Computed values

| crystal | symmetry | case | functional | remark | result |
|---|---|---|---|---|---|
| MgZn2(AsO4)2 | P21/c | Li on Mg's site | r2SCAN with HSE06 band edges | further charges may be stable | charge-state transition level (0/1-) referenced to the VBM 1.51 eV; charge-state transition level (0/1-) under the CBM 3.38 eV |
| BPt3 | Imm2 | (010) surface, top layer a half layer of PtB, then Pt | r²SCAN | - | displacement of surface platinum atoms away from the middle of the slab -0.33 Å; displacement of surface boron atoms away from the middle of the slab -0.72 Å |